| Compound | Symmetry | System | Method | Remark | Result |
|---|---|---|---|---|---|
| Al₂BP₃ | P3m1 | at p = 4.5 GPa | HSE06 hybrid DFT | - | calculated min. direct gap 2.266 eV |
| CoCu₂Br₄ | I-42m | - | HSE06 hybrid DFT | - | unit-cell edge length a 5.794 Å; unit-cell parameter c 11.11 Å; crystal density 4.505 g/cm³; mean distance to the closest neighbouring atom 2.445 Å; average distance between Cu and its 4 nearest neighbours 2.483 Å |
| AlRhPd₂ | P4/mmm | - | HISS | - | density of states within about 0.2 eV of the Fermi energy 0.628 states/eV per atom; average Fermi velocity 5.252 10⁵ m/s; Voigt–Reuss–Hill shear modulus 62.06 GPa; Young's modulus E in the Hill approximation 168.9 GPa; elastic modulus C11 244.8 GPa; elastic modulus C12 188.0 GPa |
| GeSi₂ | Imma | at p = 6 GPa | HSE06 hybrid DFT | - | calculated min. direct gap 1.480 eV |
| ordered Mg₀.₈Zn₀.₂O | Immm | biaxial ε∥ = -3%, (010) plane | DD-PBE0 | - | calculated energy gap 6.76 eV |
| ordered CoSn₁.₅Si₀.₅ | Pn-3m | - | DFT (PBEsol) | doubtful: the cell and its end members may not have kept one structure | enthalpy of mixing ΔH_mix from the Fm-3m end members CoSi₂ and CoSn₂ 139.8 meV per atom |
| InRbCsBr₅ | Pmmm | - | DFT (PBEsol) | - | heat of formation -1.47 eV atom⁻¹ |
| GaCu₂Mg | P4/mmm | - | r²SCAN-L | - | volume per atom 14.1 Å3/atom |
| In2AlNAs2 | Cm | - | PET-OMAD-S (machine-learned potential) | without LO-TO splitting | highest-frequency Γ mode without LO–TO splitting 670 cm-1 |
| Nb₂MoN₃ | Cm | - | r2SCAN meta-GGA | - | density of states within about 0.2 eV of the Fermi energy 0.346 states/eV per atom; unscreened plasma energy averaged over polarisation directions 3.918 eV; bulk resistivity × MFP, directional mean 14.41 10⁻¹⁶ Ω m² |
| AlIn₃Sb₂As₂ | R3m | - | r2SCAN meta-GGA | - | volume per atom 30.3 Å3/atom |
| SnSi₂ | I-4m2 | biaxial ε∥ = -1%, (001) plane | r2SCAN meta-GGA | - | strain energy 2.047 meV per atom; mean in-plane stress σ∥ (positive = tensile) -1.352 GPa |